Computed values

Calculations on Ti2N2Se (P63/mmc) with r2SCAN meta-GGA yield a calculated bandgap energy of 0.00 eV.
Calculations on Cd3HgS4 (Amm2) (+1.5% biaxial strain in the (010) plane) with HSE06 hybrid DFT yield a calculated bandgap energy of 1.66 eV.
Calculations on ditungsten pentoxide (C2/c) (-3% isotropic strain within the (001) plane) with HSE06 hybrid DFT (remark: doubtful) yield a calculated bandgap energy of 0.44 eV.
With LAK, we obtain for Sn4ZnTe5 (I4/mmm) a calculated bandgap energy of 0.00 eV.
Calculations on RuIrO4 (Cmmm) (+3% uniaxial strain parallel to [010]) with PBEsol+DMFT yield a calculated bandgap energy of 0.00 eV.
Calculations on Pd2Ge3 (P63/mmc) with DFT-LDA yield a calculated bandgap energy of 0.00 eV.
Calculations on Ni3Sb2 (Ibam) (at the lattice parameters of Pd3Sb2) with DFT (PBEsol) yield a calculated bandgap energy of 0.00 eV.
With HSE06 hybrid DFT, we obtain for CdSnSTe (I-4m2) a calculated bandgap energy of 0.00 eV.
With PBEsol+D3(BJ), we obtain for Na3TeF (Pm-3m) (+1.5% isotropic strain within the (001) plane) a calculated bandgap energy of 2.30 eV.
With HSE06 hybrid DFT, we obtain for CsBaAs (P-62m) a calculated bandgap energy of 0.60 eV.
Calculations on α-tetrathiafulvalene (C6H4S4) (P21/c) (at 1 GPa) with HSE06+D3(BJ) yield a calculated bandgap energy of 2.04 eV.
With DFT (PBEsol), we obtain for TaMoCo5Rh (P4/mmm) a calculated bandgap energy of 0.00 eV.
Calculations on Ba2CoAuN (P4/mmm) (-1% isotropic strain within the (001) plane) with r2SCAN meta-GGA yield a calculated bandgap energy of 0.00 eV.
With HSE06 hybrid DFT, we obtain for Mn2SiSe4 (I-42m) a calculated bandgap energy of 2.86 eV.
Calculations on Zr3Se (Cmcm) (at the lattice parameters of Ti3Se) with HSE06 hybrid DFT yield a calculated bandgap energy of 0.00 eV.
With r2SCAN meta-GGA, we obtain for Ag2Al2STe3 (P1) a calculated bandgap energy of 1.69 eV.